Simulation summary

formula & space group & system & method & remark & result \\
\hline
α-cristobalite SiO2(101) with 4.9 single silanols per nm² & - & O atom (in C2H7HfO3; bonded to C and Hf; accepting an H bond from O; one of 2 alike) of the adsorbed product of the step O-Hf(OMe)3* + H2O → O-Hf(OH)(OMe)2* + MeOH (earlier: Hf(OMe)4 monomer binds at O-H and loses OMe as MeOH), coverage 0.61 per nm² & r2SCAN ΔSCF on r2SCAN+rVV10 geometries & not checked against measurements; the product may have lower forms & ΔBE(O 1s) vs. O bonded to C and Hf in Hf(OMe)4(g) 0.30 eV; initial-state part of the O 1s shift (relative to O bonded to C and Hf in gaseous Hf(OMe)4) 1.01 eV; final-state (screening) part of the O 1s shift (relative to O bonded to C and Hf in gaseous Hf(OMe)4) -0.71 eV \\
a-InGaZnO$_4$ (cooling rate 270 K/ps) & - & O atom (neighbours Ga at 1.84 Å (which has 4 O), Zn at 2.02 Å (4 O), In at 2.03 Å (4 O); 3.01 Å from the defect) at an O vacancy (charge 0; the missing O was bonded to 1 In and 2 Zn; nearest metals Zn at 1.7 Å, Zn at 1.7 Å, In at 2.5 Å, Ga at 3.6 Å and Zn at 3.6 Å) & HSE06 ΔSCF on r2SCAN geometries & not checked against measurements; a learned potential made the glass & O 1s binding energy relative to the average for oxygen in the defect-free film 0.15 eV \\
HfSiO$_4$ & I4$_1$/amd & point defect Si$_\text{Hf}$, charge 0, atom: O with 2 Si at 1.65 to 1.77 Å and 1 Hf at 2.16 Å, 1.8 Å from the defect & PBEsol ΔSCF on r2SCAN geometries & such values missed their lab check & O 1s BE shift vs. pristine crystal 1.18 eV \\
amorphous Ga-Zn oxide (Ga:Zn = 2:1) & - & O atom (of a hydroxyl; neighbours Ga at 1.91 Å (which has 4 O), Ga at 2.02 Å (4 O); H at 0.975 Å; 0.97 Å from the defect) at an O vacancy holding two H (charge +2; as one H on metal and a hydroxyl; the missing O was bonded to 3 Ga; nearest metals Ga at 1.6 Å, Ga at 2.0 Å, Ga at 2.7 Å, Ga at 3.4 Å and Ga at 3.4 Å) & HSE06 ΔSCF on r2SCAN geometries & a learned potential made the glass; includes a lasting rearrangement of the glass; without the cell's charged background, about 0.2 eV higher per unit of positive charge & O 1s binding energy relative to the average for oxygen in the defect-free film 1.80 eV \\
corundum (Al$_2$O$_3$) & - & O$_\text{i}$–O$_\text{i}$, charge 0, atom: O with 1 O at 1.38 Å and 2 Al at 1.75 to 1.80 Å, part of the defect & HSE06 ΔSCF on r2SCAN geometries & such values missed their lab check & O 1s BE shift vs. pristine crystal 1.75 eV \\
(001) silicon with a nitrided SiO$_2$ dielectric & - & O atom (bonded to 2 Si at 1.61 to 1.64 Å with an angle of 149°; 2.0 Å from the defect's centre; 0.3 Å into the amorphous SiO2 from the interface) at a regular Si-Si bond with added 2 H (charge 0; 1.3 Å into the Si from the interface) in a stack & r2SCAN ΔSCF on HSE06 geometries & atoms' shifts narrowly missed their lab check; one small model of the interface & O 1s core-level shift relative to the same atom in the defect-free structure 0.18 eV \\
HfO2/SiO2 on Si(110) & - & O atom (bonded to 3 Hf at 2.08 to 2.39 Å; 5.2 Å into the amorphous HfO2 from the SiO2/HfO2 interface nearest the channel's upper face) in a stack & HSE06 ΔSCF & atoms' shifts narrowly missed their lab check; one small model of the interface; includes this model's interface dipole & O 1s BE shift (vs. mean line inside the a-SiO$_2$ on top of the channel) -1.70 eV \\
amorphous multicomponent oxide with In, Ga and Zn cations in a mole ratio of 2:1:1 & - & O atom (of a hydroxyl; neighbours In at 2.22 Å (which has 5 O), In at 2.30 Å (6 O), In at 2.45 Å (6 O); H at 0.986 Å; 0.99 Å from the defect) at interstitial H (charge +1; as a hydroxyl; nearest metals In at 2.6 Å, Ga at 2.6 Å, In at 2.6 Å, Ga at 2.6 Å and In at 2.9 Å) & LAK ΔSCF on r2SCAN geometries & a learned potential made the glass; includes a lasting rearrangement of the glass; without the cell's charged background, about 0.2 eV higher per unit of positive charge & O 1s binding energy relative to the average for oxygen in the defect-free film 1.40 eV \\
bare RuAl (110) substrate & - & O atom (in OH; bonded to H, and to Al and 2 Ru of the surface; one of 2 alike) of reacted H2O2 (split into 2 × OH (on Al and Ru)), adsorbate coverage of 1.00 per nm² & r2SCAN ΔSCF on r2SCAN+rVV10 geometries & not checked against measurements; other products may be lower & O 1s XPS chemical shift with respect to O bonded to H and O in H$_2$O$_2$ gas, with the work function of the surface before adsorption added -3.84 eV; initial-state part of the O 1s shift (relative to O bonded to H and O in gaseous H2O2, after adding the adsorbate-free surface's work function) 0.25 eV; final-state (screening) part of the O 1s shift (relative to O bonded to H and O in gaseous H2O2, after adding the adsorbate-free surface's work function) -4.09 eV \\
ordered Hf$_{0.5}$Zr$_{0.5}$O$_2$ & Pc & point defect V$_\text{Hf}$, polar orthorhombic phase, Hf and Zr in alternate (001) planes, charge -4, atom: O with 1 Zr at 1.96 Å and 1 Hf at 1.99 Å, 2.2 Å from the defect & PBEsol ΔSCF on r2SCAN geometries & such values missed their lab check & O 1s core-level shift relative to the same site in the perfect crystal -1.33 eV; O 1s binding energy minus its site-averaged value in the defect-free lattice -1.56 eV \\
clean Ru(0001) & - & O atom (in ClMoO; bonded to Mo, and to Ru of the surface) of reacted MoOCl4 (split into ClMoO (on Ru) and 3 × Cl (on Ru)), adsorbate coverage of 0.99 per nm² & PBEsol ΔSCF on r2SCAN+rVV10 geometries & not checked against measurements; other products may be lower & O 1s core-electron binding energy shift (ΔCEBE) relative to O bound to Mo in an isolated MoOCl$_4$ molecule once the adsorbate-free substrate's work function is added -3.91 eV \\
a-InZnO (In:Zn = 1:5) & - & O atom (neighbours Zn at 1.86 Å (which has 3 O), Zn at 1.89 Å (3 O), Zn at 1.94 Å (5 O); 2.99 Å from the defect) at interstitial H (charge -1; as H on metal; nearest metals Zn at 1.6 Å, Zn at 1.9 Å, Zn at 2.4 Å, Zn at 2.4 Å and Zn at 2.9 Å) & HSE06 ΔSCF on r2SCAN geometries & not checked against measurements; a learned potential made the glass; usually not the lowest form at this charge; without the cell's charged background, about 0.2 eV higher per unit of positive charge & O 1s binding energy relative to the average for oxygen in the defect-free film -0.42 eV \\
monoclinic HfO2 & P21/c & interstitial B, charge -1, atom: O with 1 B at 1.41 Å and 3 Hf at 2.12 to 2.27 Å, 1.4 Å from the defect & r2SCAN ΔSCF & such values missed their lab check & O 1s core-level shift relative to the same site in the perfect crystal 1.56 eV; O 1s binding energy minus its site-averaged value in the defect-free lattice 1.31 eV; initial-state term of ΔE$_B$(O 1s) (defective minus perfect crystal, same site) 1.46 eV; screening contribution to the O 1s binding-energy shift with respect to the corresponding site in the pristine crystal 0.10 eV \\
amorphous In-Ga-Zn oxide (In:Ga:Zn = 3:1:2) & - & O atom (neighbours Zn at 1.95 Å (which has 4 O), Zn at 2.15 Å (4 O), In at 2.15 Å (5 O), In at 2.26 Å (5 O); 2.6 Å from the defect) at an O vacancy holding one H (charge +1; as H on metal; the missing O was bonded to 1 In and 3 Zn; nearest metals Zn at 2.0 Å, In at 2.1 Å, Zn at 2.4 Å, Zn at 2.5 Å and Zn at 3.4 Å) & HSE06 ΔSCF on r2SCAN geometries & not checked against measurements; a learned potential made the glass; without the cell's charged background, about 0.2 eV higher per unit of positive charge & O 1s binding energy relative to the average for oxygen in the defect-free film -0.06 eV \\
Hf$_{0.5}$Zr$_{0.5}$O$_2$-on-SiO$_2$ dielectric stack on the (001) surface of silicon & - & O atom (bonded to 2 Si at 1.60 Å with an angle of 158°; 3.0 Å into the amorphous SiO2 from the SiO2/Hf0.5Zr0.5O2 interface nearest the channel's upper face) in a stack & r2SCAN ΔSCF on HSE06 geometries & atoms' shifts narrowly missed their lab check; one small model of the interface & O 1s BE shift (vs. mean line inside the a-SiO$_2$ on top of the channel) -0.07 eV \\
H/Si(110) (1 ML, one H on each top Si) & - & O atom (in ClMoO2; bonded to Mo; one of 2 alike) of the adsorbed product of the step Si-H* + MoO2Cl2 → Si-MoO2Cl* + HCl, adsorbate coverage of 0.80 per nm² & r2SCAN ΔSCF on r2SCAN+rVV10 geometries & not checked against measurements; the product may have lower forms; less sure, as electrons probably drifted into a level that the hole pulls down & chemical shift ΔE$_b$ of the oxygen 1s binding energy relative to oxygen bonded to molybdenum in MoO$_2$Cl$_2$ vapour -3.04 eV; final-state effect on the O 1s core-electron binding energy shift from O bonded to Mo in gaseous MoO$_2$Cl$_2$ -2.28 eV \\